First-principles data

Ba6Sb3P in P21/c was studied in r²SCAN+rVV10, where its formation energy equals -1.23 eV per atom. Cs2RbScF6 (cesium rubidium scandium fluoride) in Fm-3m was studied in r2SCAN, where its formation energy equals -3.57 eV per atom. C2H6Cl3O2Ta in P-1 was studied in r²SCAN+rVV10, where its formation energy equals -0.97 eV per atom. Within r2SCAN, RbLiTeO4 in I-4 is found to have a formation energy of -1.56 eV per atom. Within r²SCAN+rVV10, Ba3ScSb3 (barium scandium antimonide) in P21/c is found to have a formation energy of -1.27 eV per atom. MnAlBr6 (manganese aluminum bromide) in C2/m was studied in r²SCAN+U+rVV10, where its formation energy equals -1.01 eV per atom. Within r2SCAN, Mg5Pd in P4/mmm is found to have a formation energy of -0.25 eV per atom. Within r2SCAN, Y3IrB7 (yttrium iridium boride) in Cmcm is found to have a formation energy of -0.67 eV per atom.